Calculated properties

formula & space group & functional & result \\
\hline
RbNdHgTe3 & Cmcm & r²SCAN+rVV10 & minimum mercury–tellurium bond distance d_min 2.80 Å; minimum neodymium–tellurium bond distance d_min 3.19 Å; minimum rubidium–tellurium bond distance d_min 3.66 Å \\
Er2Rh3Ge5 & C2/c & DFT (r2SCAN) & minimum rhodium–germanium bond distance d_min 2.38 Å; minimum erbium–germanium bond distance d_min 3.00 Å \\
LaAg2 & Imma & DFT (r2SCAN) & first-neighbor distance r(Ag–Ag) 2.78 Å; minimum lanthanum–silver bond distance d_min 3.29 Å \\
KNa2RuCl6 & R3 & r²SCAN+rVV10 & minimum ruthenium–chlorine bond distance d_min 2.37 Å; minimum sodium–chlorine bond distance d_min 2.70 Å; minimum potassium–chlorine bond distance d_min 2.96 Å \\